Calculated properties

r²SCAN predicts that AgGa2Al9 (No. 123) has a D(E_F) of 0.41 per eV per atom.

r²SCAN predicts that Zr2Cu3AuAl2 (No. 156) has a D(E_F) of 0.38 per eV per atom.

r²SCAN gives TiRh2 (No. 62) a D(E_F) of 0.46 per eV per atom.

r²SCAN gives Ti2Ta4Nb5 (No. 2) a D(E_F) of 1.36 per eV per atom.

r²SCAN gives SrPdCuAs2 (P4/nmm) a D(E_F) of 0.43 per eV per atom.

r²SCAN predicts that LaY3Ag4 (No. 123) has a D(E_F) of 0.64 per eV per atom.

r²SCAN predicts that CaAu6Zn6 (No. 191) has a D(E_F) of 0.30 per eV per atom.

r²SCAN predicts that ScHfFe2 (Fm-3m) has a D(E_F) of 1.15 per eV per atom.

r²SCAN gives HfZr5Ru6 (No. 71) a D(E_F) of 0.22 per eV per atom.

r²SCAN gives Y2CuZn (No. 123) a D(E_F) of 0.70 per eV per atom.

r²SCAN predicts that RhPdPt14 (No. 38) has a D(E_F) of 1.51 per eV per atom.

r²SCAN predicts that LaRuZn4 (No. 65) has a D(E_F) of 0.46 per eV per atom.

r²SCAN gives CrZn2Ga (P4/mmm) a D(E_F) of 0.28 per eV per atom.

r²SCAN gives Mg2PtSn2 (No. 12) a D(E_F) of 0.34 per eV per atom.

r²SCAN predicts that Ti4CrAu3 (P4/mmm) has a D(E_F) of 0.67 per eV per atom.

r²SCAN predicts that Fe3Ni2Pd2 (No. 65) has a D(E_F) of 0.61 per eV per atom.

r²SCAN gives BaCu6Si2 (No. 123) a D(E_F) of 0.36 per eV per atom.

r²SCAN predicts that Y4NiPd3 (No. 6) has a D(E_F) of 0.68 per eV per atom.

r²SCAN gives Mn4ZnAlC2 (P-6m2) a D(E_F) of 0.37 per eV per atom.

r²SCAN gives Ta5W4Au (No. 123) a D(E_F) of 0.87 per eV per atom.

r²SCAN predicts that Sc2Pt2Sn (No. 15) has a D(E_F) of 0.49 per eV per atom.

r²SCAN gives Ho3Co2Ge3 (No. 63) a D(E_F) of 0.32 per eV per atom.

r²SCAN gives ScAgAu2 (No. 59) a D(E_F) of 0.44 per eV per atom.

r²SCAN predicts that NbVCAs (P63mc) has a D(E_F) of 0.45 per eV per atom.